At the r2SCAN+U level, NiMn2OsO6 (space group P1) shows a largest atom-resolved magnetic moment of 3.84 μB, a μ0M of 0.44 T, a magnitude of the spin polarisation P at the Fermi energy of 100 % and a FM stabilisation energy against the most favourable competing order of -8.4 meV per magnetic atom. According to r2SCAN+U, Li5V4O9 (space group Cm) has a largest atom-resolved magnetic moment of 1.48 μB, a μ0M of 0.08 T and a FM stabilisation energy against the most favourable competing order of -13.3 meV per magnetic atom. At the r2SCANh level, Bi2CoFeO6 (space group P4mm) shows a largest atom-resolved magnetic moment of 3.70 μB, a μ0M of 0.09 T and a FM stabilisation energy against the most favourable competing order of -142 meV per magnetic atom. At the r²SCAN level, Sr3NiO5 (space group I4/mcm) shows a largest atom-resolved magnetic moment of 1.92 μB, a μ0M of 0.36 T, a magnitude of the spin polarisation P at the Fermi energy of 100 % and a FM stabilisation energy against the most favourable competing order of 27 meV per magnetic atom. According to r2SCAN+rVV10, Rb3GdF6 (space group P-3m1) (remark: the magnetic order is undecided) has a largest atom-resolved magnetic moment of 6.83 μB, a μ0M of 0.43 T and a FM stabilisation energy against the most favourable competing order of 0.0 meV per magnetic atom. According to r2SCAN+rVV10, U2Ir5PdB2 (space group P4/mmm) has a largest atom-resolved magnetic moment of 2.31 μB, a μ0M of 0.33 T, a magnitude of the spin polarisation P at the Fermi energy of 60 % and a FM stabilisation energy against the most favourable competing order of 16 meV per magnetic atom. According to r²SCAN, Cu2NiO3 (space group P-1) has a largest atom-resolved magnetic moment of 1.55 μB and a μ0M of 0.00 T. According to r²SCAN, ZrPO4 (space group I41/amd) has a largest atom-resolved magnetic moment of 0.50 μB, a μ0M of 0.00 T and a FM stabilisation energy against the most favourable competing order of -1 meV per magnetic atom.